Simulation summary

| crystal | space group | theory | result |
|---|---|---|---|
| monoclinic K2NaTlCl6 | P21/c, #14 | r²SCAN+rVV10 | mean Bader basin volume (K) 21.1 Å³; mean Bader basin volume (Na) 8.9 Å³; mean Bader basin volume (Tl) 17.4 Å³; mean Bader basin volume (Cl) 33.4 Å³ |
| rhombohedral YMg2Ag4Zn | R-3m, #166 | r2SCAN meta-GGA | mean Bader basin volume (Y) 16.9 Å³; mean Bader basin volume (Mg) 6.9 Å³; mean Bader basin volume (Ag) 27.2 Å³; mean Bader basin volume (Zn) 15.2 Å³ |
| monoclinic La2GeRuO8 | C2, #5 | r2SCAN meta-GGA | mean Bader basin volume (La) 17.8 Å³; mean Bader basin volume (Ge) 7.5 Å³; mean Bader basin volume (Ru) 10.1 Å³; mean Bader basin volume (O) 13.4 Å³ |
| rhombohedral BiCuF6 | R-3, #148 | r²SCAN+U | mean Bader basin volume (Bi) 17.1 Å³; mean Bader basin volume (Cu) 7.1 Å³; mean Bader basin volume (F) 14.9 Å³ |
| triclinic MgP4O6Cl10 | P-1, #2 | r²SCAN+rVV10 | mean Bader basin volume (Mg) 4.6 Å³; mean Bader basin volume (P) 4.6 Å³; mean Bader basin volume (O) 17.5 Å³; mean Bader basin volume (Cl) 32.3 Å³ |
| tetragonal CsTlGeI4 | I4mm, #107 | r²SCAN+rVV10 | mean Bader basin volume (Cs) 40.5 Å³; mean Bader basin volume (Tl) 37.2 Å³; mean Bader basin volume (Ge) 18.6 Å³; mean Bader basin volume (I) 49.9 Å³ |
| monoclinic SrFe2Ge2 | C2/m, #12 | r2SCAN meta-GGA | mean Bader basin volume (Sr) 17.8 Å³; mean Bader basin volume (Fe) 14.7 Å³; mean Bader basin volume (Ge) 23.1 Å³ |
| monoclinic K3Zn2O4 | C2/c, #15 | r2SCAN meta-GGA | mean Bader basin volume (K) 18.8 Å³; mean Bader basin volume (Zn) 10.8 Å³; mean Bader basin volume (O) 16.7 Å³ |